Simulation summary

* InGaZnO4 (amorphous, low density, 4.75 g/cm³), O atom (of a hydroxyl; neighbours Zn at 2.01 Å (which has 4 O), Ga at 2.15 Å (5 O), In at 2.30 Å (5 O); H at 0.993 Å; 0.99 Å from the defect) at interstitial H (charge +1; as a hydroxyl; nearest metals Zn at 2.5 Å, Ga at 2.6 Å, Zn at 2.6 Å, In at 2.6 Å and In at 2.8 Å): HSE06 on r2SCAN geometries (remark: such values missed their lab check; a learned potential made the glass) ¹⁷O quadrupole coupling constant (C_Q) -4.11 MHz, EFG asymmetry parameter η 0.39